Simulation summary

Task: estimate the r2SCAN ΔSCF on r2SCAN+rVV10 geometries result for an O atom (in CH3O; bonded to C, and to 3 Ru of the surface) of reacted HCHO (turned into CH3O (with H from the slab, on Ru)) on Ru(0001), with a full layer of H in fcc hollows (coverage 0.99 per nm²) (remark: other products may be lower).
Answer: core-level O 1s binding energy (from the Fermi level, calibrated to one measured line) 531.38 eV